Formula & Symmetry & System & Method & Atomic volume [Å3/atom] \\
\hline
monoclinic Cs$_{2}$K$_{4}$Mn$_{2}$O$_{7}$ & Pc, No. 7 & - & PBE+U & 21.2 \\
monoclinic Ge$_{3}$SiO$_{8}$ & C2/m, No. 12 & - & DFT (PBE) & 9.3 \\
orthorhombic Ta$_{2}$W$_{2}$Mo & Fmm2, No. 42 & -2.4% uniaxial strain along [001] & DFT (PBEsol) & 16.2 \\
cubic Ti$_{4}$CN$_{3}$ & Pm$\bar{3}$m, No. 221 & - & DFT (PBEsol) & 9.4 \\